PBEsol on HSE06 geometries gives O on C's site next to a vacancy of Si in 3C-SiC [F-43m] (3C polytype, charge +1, spin 3/2, about C3v symmetry, nucleus: Si with 4 C at 1.88 to 1.89 Å, 4.6 Å from the atom with the most spin, mean of 3 alike) (remark: a state with opposed spins is lower; not HSE06's ground state; the isotropic part lacks core polarization) an isotropic ²⁹Si hyperfine coupling a of -1.92 MHz and an axial ²⁹Si hyperfine coupling b (A∥ = a + 2b) of -0.54 MHz.
DD-PBE0 on HSE06 geometries predicts that substitutional cadmium (CdSi) in Si (charge -1, spin 1/2, about Cs symmetry, nucleus: Si with 3 Si at 2.32 to 2.33 Å and 1 Cd at 2.61 Å, with the most spin) (remark: sensitive to the k-mesh; the isotropic part lacks core polarization) has an isotropic ²⁹Si hyperfine coupling a of -95.9 MHz and an axial ²⁹Si hyperfine coupling b (A∥ = a + 2b) of -38.5 MHz.